Computed values

Q: What does r²SCAN-D4//ωB97X-D3(BJ) give for the F-loss channel forming FeF(CO)⁻ in DEA to gaseous FeF2(CO) (remark: not checked against measurements)?
A: The thermochemical onset at 0 K is 3.22 eV.

Q: What does CCSD(T)//ωB97X-D3(BJ) give for the electron-induced gas-phase heterolytic cleavage of ZrCl3(OSiH3) to ZrCl3⁻ and SiH3O⁺ with rearrangement of the cation (remark: not checked against measurements; a ground state's spin is unsure)?
A: The thermochemical onset at 0 K is 10.52 eV.